Simulation summary

Formula	Symmetry	System	Theory	Remark	Result
Ni3Fr2S4	Fmmm, #69	neutral francium monovacancy (VFr), 36-atom cell, from the pure elements	BEEF-vdW	doubtful: it includes the strain energy of another functional's geometry	formation energy 2.0 eV
Ta2WMn	Fm-3m	(110) surface, 8.8 Å film	DFT (LDA)	-	density of states within about 0.2 eV of the Fermi level 0.936 states/eV per atom; spin polarisation near the Fermi level -1.84 %; largest spin moment on one atom 1.495 μB
VTa2O6	C2/m, #12	-	DFT-PBEsol	-	net magnetic moment 0.3 μB per atom
Ag3Sc3TeSe5	P31m, #157	-	DFT (r2SCAN)	-	hole mass (harmonic mean over directions) 0.297 m_e; shear modulus (Hill average) 20.27 GPa; Young's modulus (Hill average) 55.14 GPa; energy of mixing from ScAgTe2 and ScAgSe2 in the P-3m1 structure 5.216 meV/atom; Poisson's ratio (Hill average) 0.360; longitudinal speed of sound in a polycrystal 3.929 km/s
Cd5Au3	C2/c, #15	tin on the cadmium site (SnCd) (6-fold site), 1 in 20	PET-OMat-S (machine-learned potential)	-	substitution energy 0.4 eV
CuAl2-type Ta2Ni	I4/mcm	Ga substituting for Ni, 1 in 8	DFT-PBEsol	-	substitution energy 0.2 eV
La3Sb	Pm-3m	-	PET-OMAD-S (machine-learned potential)	-	volume 30 Å³ per atom
rutile GeO2	P42/mnm	Au substituting for Ge, 1 in 8	AM05	doubtful	net spin moment of the cell 0.500 μB; largest spin moment on one atom 0.210 μB